DFT results

Within DFT-PBE, Cu3Zn2 (R-3m) (biaxially strained by +4.5% in the (0001) plane, cell otherwise fixed) (remark: doubtful) is found to have a DOS within ~0.2 eV of EF of 0.377 states/eV per atom.
Ti2GaAl (Cmmm) (+1.5% uniaxial strain along [010], other dimensions held) was studied in DFT-PBE (remark: without LO-TO splitting), where its highest phonon wavenumber at q = 0 (without LO–TO splitting) equals 319 cm^-1.
ScGaZnO4 (R3m) (-3% uniaxial deformation along [11-20]) was studied in DFT-PBE, where its unit cell dimension a equals 3.316 Å, its lattice parameter c equals 26.08 Å, its theoretical density equals 5.001 g/cm3, its mean NN distance equals 1.984 Å, its smallest first-neighbour distance of zinc equals 1.980 Å and its distance from zinc to the furthest atom in its first coordination sphere equals 2.008 Å.
VReS3Te (P3m1) was studied in DFT (r2SCAN), where its DOS within ~0.2 eV of EF equals 0.451 states/eV per atom, its degree of spin polarisation around EF equals -4.56 % and its maximum local spin moment equals 0.858 μB.
ordered Sc0.5Al0.5N (P3m1) (+3.6% uniaxial deformation along [11-20]) was studied in DFT-PBE, where its E(ε) − E(0) equals 7.929 meV/atom and its applied uniaxial stress (σ > 0 for tension) equals 5.486 GPa.
B2 MnZn was studied in AM05 (remark: doubtful: the average over energy may be far from the value at the Fermi level itself, and can even change the other way), where its DOS within ~0.4 eV of EF equals 0.621 states/eV per atom.
Within DFT-PBEsol, Ba3In2O3S3 (Imm2) is found to have a V/N of 22.9 Å^3/atom.
ordered InTe0.5S0.5 (Fmmm) (biaxially strained by +1% in the (001) plane, cell otherwise fixed) was studied in DFT-PBEsol, where its calculated band gap equals 0.00 eV.
Within PW91, AgBiPCl (Pmn2_1) is found to have an elastic Debye temperature θD of 172.0 K.
Within DFT (r2SCAN), Ru2CoNiSi8 (Cm) (-2% uniaxial strain along [001]) is found to have a unit cell dimension a of 12.54 Å, a unit cell dimension b of 3.784 Å, a lattice parameter c of 6.834 Å, a theoretical density of 5.595 g/cm3, a mean NN distance of 2.294 Å and a smallest first-neighbour distance of nickel of 2.272 Å.
Within DFT (r2SCAN), Ag2PbGeTe4 (Ama2) (-0.8% isotropic strain within the (001) plane) is found to have a unit cell dimension a of 11.10 Å, a unit cell dimension b of 11.36 Å, a lattice parameter c of 7.995 Å, a theoretical density of 6.631 g/cm3, a mean NN distance of 2.702 Å and a smallest first-neighbour distance of lead of 3.144 Å.
Within DFT-PBEsol, a 2D slab of ordered W0.5Mo0.5Se2 is found to have a frequency of the lowest Γ-point optical mode (negative values denote imaginary frequencies) of 100.8 cm^-1.
rhombohedral potassium metaniobate (R3m) was studied in GW (G0W0 from PBE), where its calculated min. direct gap equals 4.349 eV.
Within DFT-PBEsol, CaLiSi (P4/nmm) is found to have a theoretical density of 1.935 g/cm3, a mean NN distance of 2.830 Å, a unit cell dimension a of 4.081 Å and a mean distance between the lithium site and the 4 closest atoms of 2.737 Å.
Within DFT-PBE, sodium lanthanum titanate (NaLaTi2O6) (P4/mmm) is found to have a modulus of rigidity (Hill average) of 92.39 GPa, an E_Hill of 236.2 GPa, a single-crystal elastic constant C11 of 317.1 GPa, a single-crystal elastic constant C12 of 87.46 GPa and a single-crystal elastic constant C13 of 119.8 GPa.
Within HSEsol, a 2D slab of NiIBr (remark: doubtful) is found to have a VBM depth below vacuum of 5.97 eV.